According to HSE06, an N atom (bonded to 3 Si at 1.61 to 1.72 Å; 3.4 Å from the defect's centre; 5.6 Å into the amorphous Si3N4 from the interface at the N face (000-1) of Al0.25Ga0.75N) at an N vacancy (charge -1; 3.4 Å into the amorphous Si3N4 from the interface at the metal face (0001) of Al0.25Ga0.75N) in a stack of Si3N4/Al0.25Ga0.75N (polar faces) (remark: one small model of the interface) has an IAO atomic charge of nitrogen in the electronic ground state of -1.16 e.
At the HSE06 level, an N atom (bonded to 1 H at 1.02 Å and 2 Si at 1.70 to 1.73 Å; 0.9 Å into the amorphous Si3N4 from the interface) in a stack of Si3N4/Si(111) (remark: one small model of the interface) shows an IAO atomic charge of nitrogen in the electronic ground state of -1.03 e.
At the HSE06 level, an N atom (bonded to 1 H at 1.01 Å and 2 Si at 1.73 to 1.75 Å; bonded to the added H; 0.7 Å into the 4H-SiC from the interface) at a Si vacancy with added 4 H (charge 0; 1.9 Å into the 4H-SiC from the interface) in a stack of SiO2/4H-SiC(11-20) structure after nitridation (remark: one small model of the interface) shows an IAO atomic charge of nitrogen in the electronic ground state of -1.03 e.
At the HSE06 level, an N atom (bonded to 1 Al at 1.91 Å and 3 Ga at 1.95 Å; 5.1 Å from the defect's centre; 4.2 Å into the Al0.25Ga0.75N from the interface at the N face (000-1) of GaN) at an N vacancy (charge +1; 0.9 Å into the GaN from the interface at the N face (000-1) of GaN) in a stack of coherent epitaxial film of Al0.25Ga0.75N on the (0001) surface of GaN (remark: one small model of the interface; the alloy is an ordered stand-in) shows an IAO atomic charge of nitrogen in the electronic ground state of -0.91 e.
At the HSE06 level, an N atom (bonded to 3 Si at 1.74 to 1.79 Å; 2.7 Å into the amorphous Si3N4 from the interface) in a stack of SiO2 on Si3N4 (model 2) (remark: one small model of the interface) shows an IAO atomic charge of nitrogen in the electronic ground state of -1.11 e.